Computed values

Crystal & Space group & System & Functional & Remark & Total energy with respect to the P4/mmm structure (form 1) [meV/atom] \\
\hline
Heusler Co2MnGa & Fm-3m & - & RPA@PBEsol & doubtful: it includes the strain energy of another functional's geometry & -57.22 \\
Sr2AgBi & P4/mmm & started as P4/mmm (form 2) & RPA@r2SCAN & - & -63.42 \\